Within r2SCAN+rVV10, Ge1 La7 P5 (Cmcm, no. 63) (element: H) is found to have a calculated bandgap of the H-filled structure of 0.00 eV.